Calculated properties

With ωB97M-V//PBE0-D3(BJ), we obtain for the gas-phase reaction CH3C(CH2)NC(CH3)NCCH2 → CH3C(CH2)NCCH2 + CH2CNH (remark: not checked against measurements) an enthalpy of reaction at 298 K of 120.1 kJ/mol. Calculations on the gas-phase reaction MoOF4 + NH3 → MoOF3(NH2) + HF with ωB97M-V//PBE0-D3(BJ) (remark: not checked against measurements) yield an enthalpy of reaction at 298 K of 52.9 kJ/mol, a ΔrG (298 K, 1 bar) of 50 kJ/mol, a ΔrG (500 K, 1 bar) of 48 kJ/mol and a ΔrG (700 K, 1 bar) of 45 kJ/mol. With ωB97M-V//ωB97X-D3(BJ) (ωB97X-V for some structures), we obtain for the gas-phase reaction MoCl5 + Si(NH2)4 → Mo(NHSi(NH2)3)Cl4 + HCl (second reactant: a molecular model of an amino group; surface modeled: silicon nitride) (remark: not checked against measurements; the new group bends back onto the metal, which a surface may not allow) a ΔH_rxn at 298 K of -76.5 kJ/mol, a reaction Gibbs energy ΔrG at 100 °C and 1 bar of -63.9 kJ/mol, a reaction Gibbs energy ΔrG at 200 °C and 1 bar of -60.0 kJ/mol, a reaction Gibbs energy ΔrG at 300 °C and 1 bar of -56.0 kJ/mol and a reaction Gibbs energy ΔrG at 400 °C and 1 bar of -52.0 kJ/mol. Calculations on the gas-phase protolysis SiH2Cl2 + (CH3)3CNH2 → SiH2ClNHC(CH3)3 + HCl with ωB97M-V//ωB97X-D3(BJ) yield a ΔH_rxn at 298 K of 21.6 kJ/mol, a reaction Gibbs energy ΔrG at 100 °C and 1 bar of 31.2 kJ/mol, a reaction Gibbs energy ΔrG at 200 °C and 1 bar of 34.1 kJ/mol, a reaction Gibbs energy ΔrG at 300 °C and 1 bar of 37.0 kJ/mol and a reaction Gibbs energy ΔrG at 400 °C and 1 bar of 39.9 kJ/mol. Calculations on the gas-phase oxidative addition MoCp2 + SiH2Cl2 → MoH(SiHCl2)Cp2 with PW6B95-D3(BJ)//ωB97X-D3(BJ) (remark: the same calculation in ωB97M-V missed its lab check on transition metals' reaction enthalpies) yield a ΔH_rxn at 298 K of -188.6 kJ/mol. With ωB97M(2)//PBE0-D3(BJ), we obtain for the gas-phase reaction HfCl4 + HF → HfFCl3 + HCl an enthalpy of reaction at 298 K of -21.1 kJ/mol. Calculations on the gas-phase oxidative addition Ir(MeCp) + HCl → IrH(MeCp)Cl with r2SCAN-D4//ωB97X-D3(BJ) (remark: the same calculation in ωB97M-V missed its lab check on transition metals' reaction enthalpies; strong spin-orbit coupling is left out) yield a ΔH_rxn at 298 K of -355.0 kJ/mol. Calculations on the ligand redistribution Nb(CH3O)5(g) + Si2H6(g) → NbH(CH3O)4(g) + CH3OSiH2SiH3(g) with ωB97M-V//ωB97X-D3(BJ) (remark: not checked against measurements) yield a ΔH_rxn at 298 K of 35.5 kJ/mol, a reaction Gibbs energy ΔrG at 100 °C and 1 bar of 28.1 kJ/mol, a reaction Gibbs energy ΔrG at 200 °C and 1 bar of 26.8 kJ/mol, a reaction Gibbs energy ΔrG at 300 °C and 1 bar of 25.8 kJ/mol and a reaction Gibbs energy ΔrG at 400 °C and 1 bar of 24.8 kJ/mol. Calculations on the gas-phase reaction cyclo[CH(CH2CH3)CH2CH2CH2CH2CH2] → cyclo[CH(CH2)CH2CH2CH2CH2CH2] + CH3 with RPBE//PBE0-D3(BJ) (remark: not checked against measurements) yield an enthalpy of reaction at 298 K of 328.0 kJ/mol. With r2SCAN-D4//PBE0-D3(BJ), we obtain for the gas-phase reaction Rh(MeCp)(cod) + H2 → RhH(cod) + MeCpH (cod: 1,5-cyclooctadiene) (remark: not checked against measurements) an enthalpy of reaction at 298 K of 206.9 kJ/mol. Calculations on the gas-phase reaction SnMe4 + HF → SnMe3F + CH4 with CCSD(T)//PBE0-D3(BJ) (remark: not checked against measurements) yield an enthalpy of reaction at 298 K of -93.6 kJ/mol. Calculations on the gas-phase protolysis Mo(CH2CHCH2)Cp(CO)2 + HCOOH → Mo(HCOO)Cp(CO)2 + CH3CHCH2 with ωB97M-V//ωB97X-D3(BJ) (remark: this method missed its lab check on transition metals' reaction enthalpies) yield a ΔH_rxn at 298 K of -15.1 kJ/mol, a reaction Gibbs energy ΔrG at 100 °C and 1 bar of -21.2 kJ/mol, a reaction Gibbs energy ΔrG at 200 °C and 1 bar of -22.8 kJ/mol, a reaction Gibbs energy ΔrG at 300 °C and 1 bar of -24.5 kJ/mol and a reaction Gibbs energy ΔrG at 400 °C and 1 bar of -26.2 kJ/mol.